Simulation summary

DFT (PBE) predicts that a molybdenum atom occupying a titanium lattice site (site 1 of 2) in HfTi2NbN4 (P3m1) (1 in 8) has an average DOS within approximately ±0.4 eV of the Fermi level of 0.422 states/eV per atom.

DFT (PBEsol) predicts that the neutral chromium self-interstitial in Rb3Cr2Cl9 (P63/mmc) (28-atom cell, from the pure elements) has a defect formation enthalpy ΔH_f of 1.05 eV.

rigid-ion Morse (force field) gives the (100) facet of tetragonal ZrO2 (5.3 Å film) (remark: doubtful: this method may have relaxed the cell to another structure than the given one) a surface energy of 2.53 J/m2. Experimentally, ZrO2 (tetragonal, P42/nmc) has a mean surface energy of 0.9 J/m² (powder, nanostructure, surface enthalpy, nanocrystalline, area from XRD crystallite size, oxide melt solution calorimetry).

DFT (r2SCAN) gives P substituting for S (next to 6 Mo) in TiMoCS (P-6m2) (25% P) an average DOS within approximately ±0.4 eV of the Fermi level of 0.465 states/eV per atom.

PBEsol+D3 gives a neutral P-on-In antisite in InGaP2 (P3m1) (36-atom cell, from the pure elements) (remark: doubtful: it includes the strain energy of another functional's geometry) a defect formation enthalpy ΔH_f of 1.68 eV.

DFT (PBE) gives the (100) facet of WMoSi4 (C2/m) (3.9 Å film) (remark: doubtful: it includes the strain energy of another functional's geometry) a surface energy of 2.41 J/m2.

DFT (PBE) gives Ag4TiS4 (I-42m) (remark: doubtful) an average electron effective mass of 1.39 m_0.

PET-OMat-S+D3(BJ) (machine-learned potential) predicts that a neutral Hf vacancy in HfSnSe4 (P-3m1) (24-atom cell, from the pure elements) has a defect formation enthalpy ΔH_f of 6.96 eV.

vdW-DF-cx predicts that a silicon atom occupying an aluminum lattice site (next to 1 As and 3 Sb) in Al2AsSb (R3m) (under +1.5% of biaxial strain in the (0001) plane ({111} on the underlying cubic axes), 1 in 14) has a calculated largest E_g near the Fermi energy of 0.595 eV and a calculated HOMO-LUMO gap of 0.000 eV.

r2SCAN+D3(BJ) predicts that a sheet of WMoSe4 (Pmma) (2 layers) has a cleavage energy of 0.47 J/m2.

PBEsol+D3(BJ) gives thortveitite-type In2Ge2O7 (remark: doubtful: it includes the strain energy of another functional's geometry) an E_form of -1.64 eV per atom.

PBE+D3(BJ) gives an atomically thin sheet of Cu3Bi2 (P-3m1) (2 layers) a cleavage energy of 0.83 J/m2.

DFT (PBE) predicts that the (11-20) facet of CdMnTe2 (R3m) (9.2 Å film) (remark: not the ground state) has a surface energy of 0.25 J/m2.

DFT (LDA) gives a neutral Cu vacancy in chalcopyrite CuGaSe2 (I-42d) (32-atom cell, from the pure elements) (remark: doubtful: it includes the strain energy of another functional's geometry) a defect formation enthalpy ΔH_f of 0.42 eV.

DFT (PBEsol) predicts that a neutral vacant magnesium site (site 4 of 4) in Mg4SSe3 (Pm) (32-atom cell, from the pure elements) has a defect formation enthalpy ΔH_f of 5.28 eV.

WC predicts that the (110) facet of Heusler ScAu2In (9.5 Å film) (remark: doubtful: it includes the strain energy of another functional's geometry) has a surface energy of 1.13 J/m2.